Ni2Al3 [P-3m1], dissolved Re, rich limits set by the pure elements or spontaneous vacancies, ignoring other compounds
functional: PBEsol on r2SCAN geometries
remark: the same calculation in r2SCAN missed its lab check
equilibrium activation energy of diffusion by Ni vacancies, from its most stable site (Ni-rich): 5.11 eV
equilibrium activation energy of diffusion by Ni vacancies, from its most stable site (Al-rich): 2.66 eV